Simulation summary

Q: What does CCSD(T) with measured sublimation enthalpies give for the reaction Ni(CH2CHCH2)Cp(g) → Ni(s) + CpH(g) + 1/3 CH3CHCH2(g) + C2H2(g)?
A: The Δ<sub>r</sub>H(298 K) is 1.77 eV.

Q: What does ωB97M-V with measured sublimation enthalpies give for the reaction Cu(hfac)(cod)(g) + 8 O3(g) + 5/2 H2(g) → Cu(s) + cod(g) + 5 CO2(g) + 8 O2(g) + 6 HF(g) (cod: 1,5-cyclooctadiene, hfac: hexafluoroacetylacetonate) (remark: this method missed its lab check)?
A: The Δ<sub>r</sub>H(298 K) is -35.06 eV.

Q: What does CCSD(T) with measured sublimation enthalpies give for the reaction Ir(hfac)(CO)2(g) + 8 O3(g) + 5/2 H2(g) → Ir(s) + 5 CO2(g) + 2 CO(g) + 8 O2(g) + 6 HF(g) (hfac: hexafluoroacetylacetonate)?
A: The Δ<sub>r</sub>H(298 K) is -32.43 eV.

Task: estimate the ωB97M-V with measured sublimation enthalpies and rev-vdW-DF2's formation energy of the solid result for the reaction 2 Co(iPr-amd)2(g) + SiCl4(g) → Co2Si(s) + 4 CH3CH(CH3)NC(CH3)NC(CH3)CH3(g) + 4 HCl(g) (iPr-amd: N,N'-diisopropylacetamidinate) (remark: this method missed its lab check).
Answer: Δ<sub>r</sub>H(298 K) 3.60 eV

Q: What does CCSD(T) with measured sublimation enthalpies and rev-vdW-DF2's formation energy of the solid give for the reaction NiCp(NO)(g) + 4 SiHCl3(g) + 4 H2(g) → NiSi(s) + CpH(g) + 3 SiCl2(g) + 6 HCl(g) + NH3(g) + H2O(g)?
A: The Δ<sub>r</sub>H(298 K) is 5.09 eV.

Task: estimate the CCSD(T) with measured sublimation enthalpies result for the reaction WH2Cp2(g) + 5 HCHO(g) → W(s) + 5 C2H2(g) + 5 CO(g) + 6 H2(g).
Answer: Δ<sub>r</sub>H(298 K) 9.01 eV

Q: What does ωB97M(2) with measured sublimation enthalpies and rev-vdW-DF2's formation energy of the solid give for the reaction Ti(N(CH3)2)3Cp(g) + 8 Al(CH3)2Cl(g) + 9/2 H2(g) → Al3Ti(s) + AlCp(g) + 4 Al(CH3)Cl2(g) + 3 HCN(g) + 15 CH4(g) (remark: the same calculation in ωB97M-V missed its lab check)?
A: The Δ<sub>r</sub>H(298 K) is -2.54 eV.

Task: estimate the CCSD(T) with measured sublimation enthalpies result for the formation of solid ruthenium from RuF5(g) and 5/6 Al(CH3)3(g) with release of 5/6 AlF3(g) and 5/2 CH3F(g).
Answer: Δ<sub>r</sub>H(298 K) -7.96 eV

Task: estimate the ωB97M(2) with measured sublimation enthalpies and rev-vdW-DF2's formation energy of the solid result for the reaction TiCpCl3(g) + 2 SiCl4(g) + 13 H2(g) → TiSi2(s) + 5 CH4(g) + 11 HCl(g) (remark: the same calculation in ωB97M-V missed its lab check).
Answer: Δ<sub>r</sub>H(298 K) 3.18 eV

Task: estimate the ωB97M-V with measured sublimation enthalpies and rev-vdW-DF2's formation energy of the solid result for the reaction Co(iPr-dad)2(g) + SiH3N(CH3)2(g) → CoSi(s) + iPr-dad(g) + CH3CH(CH3)NCCHNC(CH3)CH3(g) + CH3NCH2(g) + 3 H2(g) (iPr-dad: 1,4-diisopropyl-1,4-diazabutadiene) (remark: this method missed its lab check).
Answer: Δ<sub>r</sub>H(298 K) 2.04 eV

Task: estimate the ωB97M-V with measured sublimation enthalpies result for the reaction Pt(acac)2(g) + 6/5 (CH3)2NNH2(g) → Pt(s) + 6/5 CH3NCH2(g) + 12/5 C2H2(g) + 6/5 HCN(g) + 4 CO(g) + 29/5 H2(g) (acac: acetylacetonate) (remark: this method missed its lab check).
Answer: Δ<sub>r</sub>H(298 K) 9.47 eV

Q: What does ωB97M(2) with measured sublimation enthalpies give for the reaction MoO2I2(g) + 2 NH3(g) → Mo(s) + H2(g) + I2(g) + N2(g) + 2 H2O(g) (remark: the same calculation in ωB97M-V missed its lab check)?
A: The Δ<sub>r</sub>H(298 K) is 1.21 eV.